r²SCAN + SOC gives monoclinic KMgInCl4 [P21/m] a valence spin splitting of 0.00 meV, a valence spin splitting coefficient α of 0.00 eV Å, a conduction spin splitting of 0.00 meV and a conduction spin splitting coefficient α of 0.00 eV Å.

r²SCAN + SOC gives orthorhombic MgSO4 [Pmn21] a valence spin splitting of 0.00 meV and a conduction spin splitting of 0.00 meV.

r²SCAN + SOC predicts that C8H5FO4 [P21/m] has a valence spin splitting of 0.00 meV, a valence spin splitting coefficient α of 0.00 eV Å, a conduction spin splitting of 0.00 meV and a conduction spin splitting coefficient α of 0.00 eV Å.

r²SCAN + SOC predicts that orthorhombic TlIn2IO8 [Cmmm] has a valence spin splitting of 0.00 meV, a valence spin splitting coefficient α of 0.00 eV Å, a conduction spin splitting of 0.00 meV and a conduction spin splitting coefficient α of 0.00 eV Å.

r²SCAN + SOC gives triclinic BaCu2SnSe3S [P1] a valence spin splitting of 4 meV, a valence spin splitting coefficient α of 0.16 eV Å, a conduction spin splitting of 0.00 meV and a conduction spin splitting coefficient α of 0.21 eV Å.

r²SCAN + SOC gives trigonal Cs2AgLaI6 [P-3m1] a valence spin splitting of 0.00 meV, a valence spin splitting coefficient α of 0.00 eV Å, a conduction spin splitting of 0.00 meV and a conduction spin splitting coefficient α of 0.00 eV Å.

r²SCAN + SOC gives monoclinic Ag2PdBr8 [C2/m] a valence spin splitting of 0.00 meV, a valence spin splitting coefficient α of 0.00 eV Å, a conduction spin splitting of 0.00 meV and a conduction spin splitting coefficient α of 0.00 eV Å.

r²SCAN + SOC gives monoclinic AcSbS3 [P21/m] a valence spin splitting of 0.00 meV, a valence spin splitting coefficient α of 0.00 eV Å, a conduction spin splitting of 0.00 meV and a conduction spin splitting coefficient α of 0.00 eV Å.

r²SCAN + SOC gives C12H14Cl4N2O2U [P-1] a valence spin splitting of 0.00 meV, a valence spin splitting coefficient α of 0.00 eV Å, a conduction spin splitting of 0.00 meV and a conduction spin splitting coefficient α of 0.00 eV Å.

r²SCAN + SOC predicts that tetragonal AgZnPS4 [I-4] has a valence spin splitting of 0.00 meV and a conduction spin splitting of 6 meV.

r²SCAN + SOC gives tetragonal Cs2TiBr2F4 [I4/mmm] a valence spin splitting of 0.00 meV, a valence spin splitting coefficient α of 0.00 eV Å, a conduction spin splitting of 0.00 meV and a conduction spin splitting coefficient α of 0.00 eV Å.

r²SCAN + SOC predicts that triclinic C2H2CuN3 [P-1] has a valence spin splitting of 0.00 meV, a valence spin splitting coefficient α of 0.00 eV Å, a conduction spin splitting of 0.00 meV and a conduction spin splitting coefficient α of 0.00 eV Å.

r²SCAN + SOC gives monoclinic C7H12Cl6N6O6 [C2] a valence spin splitting of 0.00 meV and a conduction spin splitting of 2 meV.

r²SCAN + SOC predicts that monoclinic Na2PdH2F8 [C2/m] has a valence spin splitting of 0.00 meV, a valence spin splitting coefficient α of 0.00 eV Å, a conduction spin splitting of 0.00 meV and a conduction spin splitting coefficient α of 0.00 eV Å.

r²SCAN + SOC gives monoclinic C14H10N2O [P21] a valence spin splitting of 0.00 meV and a conduction spin splitting of 0.00 meV.

r²SCAN + SOC predicts that monoclinic Ag3(AsF6)Cl2 [C2/m] has a valence spin splitting of 0.00 meV, a valence spin splitting coefficient α of 0.00 eV Å, a conduction spin splitting of 0.00 meV and a conduction spin splitting coefficient α of 0.00 eV Å.

r²SCAN + SOC gives triclinic BiClF8 [P-1] a valence spin splitting of 0.00 meV, a valence spin splitting coefficient α of 0.00 eV Å, a conduction spin splitting of 0.00 meV and a conduction spin splitting coefficient α of 0.00 eV Å.

r²SCAN + SOC predicts that monoclinic Tl2CeAs2O6 [C2/m] has a valence spin splitting of 0.00 meV, a valence spin splitting coefficient α of 0.00 eV Å, a conduction spin splitting of 0.00 meV and a conduction spin splitting coefficient α of 0.00 eV Å.

r²SCAN + SOC gives monoclinic C2H6CdCl2N10 [P21/c] a valence spin splitting of 0.00 meV, a valence spin splitting coefficient α of 0.00 eV Å, a conduction spin splitting of 0.00 meV and a conduction spin splitting coefficient α of 0.00 eV Å.

r²SCAN + SOC predicts that orthorhombic CuC6N2H4SCl [Ima2] has a valence spin splitting of 24 meV, a valence spin splitting coefficient α of 0.26 eV Å and a conduction spin splitting of 5 meV.

r²SCAN + SOC gives triclinic C16H10BrNO2 [P-1] a valence spin splitting of 0.00 meV, a valence spin splitting coefficient α of 0.00 eV Å, a conduction spin splitting of 0.00 meV and a conduction spin splitting coefficient α of 0.00 eV Å.

r²SCAN + SOC gives C8H7FO2 [P21/c] a valence spin splitting of 0.00 meV, a valence spin splitting coefficient α of 0.00 eV Å, a conduction spin splitting of 0.00 meV and a conduction spin splitting coefficient α of 0.00 eV Å.

r²SCAN + SOC predicts that cubic Na6O(AsO4)Cl [F-43m] has a valence spin splitting of 2 meV and a conduction spin splitting of 0.00 meV.

r²SCAN + SOC predicts that La2InGaO6 [P21/c] has a valence spin splitting of 0.00 meV, a valence spin splitting coefficient α of 0.00 eV Å, a conduction spin splitting of 0.00 meV and a conduction spin splitting coefficient α of 0.00 eV Å.